Simulation summary

1. GaCo4Fe7 (P-1): DFT-r2SCAN magnetization 2.20 T, spin polarization at EF -32 %
2. NiP2O7 (P-1): r²SCAN+U magnetization 0.36 T
3. Eu2CaPo3 (P-3m1): r²SCAN+rVV10 magnetization 0.75 T, spin polarization at EF 100 %
4. Pt4Ce2Si2P (Cm): DFT-r2SCAN magnetization 0.002 T, spin polarization at EF 3 %
5. Pu2CaK3O6 (C2/m): r²SCAN+U magnetization 0.52 T, spin polarization at EF 100 %
6. Nb6VCr (I4/mmm): DFT-r2SCAN magnetization 0.009 T, spin polarization at EF 5 %
7. AgCaCl4 (I4_1md): r²SCAN+rVV10 magnetization 0.074 T
8. RhMnNi2O6 (R3): r²SCAN+U magnetization 0.72 T, spin polarization at EF 100 %
9. InMgSr4 (P4/mmm): DFT-r2SCAN magnetization 0.031 T, spin polarization at EF -17 %
10. CrP4O11 (P-1): r²SCAN+U magnetization 0.22 T
11. Mn2FeIr (I-4m2): DFT-r2SCAN magnetization 0.69 T, spin polarization at EF -14 %
12. Co2Ti (P6_3/mmc): DFT-r2SCAN magnetization 0.60 T, spin polarization at EF -31 %
13. CrI3 (R-3): r²SCAN+U+rVV10 magnetization 0.25 T [experiment: saturation magnetisation = 0.269 T (BiI3 type)]
14. GdNa3I3Br3 (R3): r²SCAN+rVV10 magnetization 0.24 T
15. MnAg2RbBr6 (P1): r²SCAN+U+rVV10 magnetization 0.19 T, spin polarization at EF 13 %
16. W2CaO6 (C2/m): r²SCAN+U magnetization 0.20 T
17. CuCo2FeN (P4/mmm): DFT-r2SCAN magnetization 1.30 T, spin polarization at EF -60 %
18. Fe2C (Pbcn): DFT-r2SCAN magnetization 1.61 T, spin polarization at EF -71 % [experiment: Fe2C (ε): saturation moment per atom = 1.15 μB]
19. Tc2Am5O12 (C2/m): DFT-r2SCAN magnetization 1.27 T, spin polarization at EF 100 %
20. PuBaLiS3 (P2_1/m): r²SCAN+rVV10 magnetization 0.38 T
21. VNb3Te6 (P6_322): r²SCAN+rVV10 magnetization 0.098 T, spin polarization at EF 63 %
22. (VO)3(AsO4)2·2H2O (P-1): r²SCAN+U magnetization 0.15 T
23. Sn2Ni9Fe (P4/mmm): DFT-r2SCAN magnetization 0.50 T, spin polarization at EF -46 %
24. Sc3I7Cl (Cm): r²SCAN+rVV10 magnetization 0.030 T, spin polarization at EF 100 %